Calculations on Si-H bond cleavage in Si(GeH₃)₂(SiH₃)-H (a cluster model of SiGe) by F⁻ in aqueous solution (3 further explicit waters, etchant at 1 mol/L, associative path) with LC-ωPBE-D3(BJ)/SMD//B3LYP-D4 (remark: this method missed its lab check; the change with temperature is unreliable) yield a decadic logarithm of the Eyring–Polanyi rate per bond in s⁻¹ at 80 °C with etchant at 1 mol dm⁻³ of -8.8. Calculations on the aqueous cleavage of the Si-N bond of SiF3-N(SiH3)2 (a cluster model of silicon nitride) by water (helped by NH4⁺) (3 further explicit waters, etchant at 1 mol/L, associative path) with ωB97M-V/C-PCM//B3LYP-D4 (remark: this method missed its lab check; the change with temperature is unreliable; ωB97M-V's Si-N barriers are far below those from measured etch rates) yield a decadic logarithm of the Eyring–Polanyi rate per bond in s⁻¹ at 80 °C with etchant at 1 mol dm⁻³ of 3.0.